First-principles data

At the HSE06 level, an Y dopant on a Si site (Y<sub>Si</sub>) in 4H-silicon carbide (on the quasi-cubic site of Si, net spin 0 μB at charge +1 and 1 μB at charge 0) (remark: the spin is unsure; may be a broken-symmetry spin state; the carrier changes its orbital on the way; such barriers missed their lab check, and real ones can be far lower) shows a Marcus capture barrier (hole capture at charge 0) of 0.01 eV.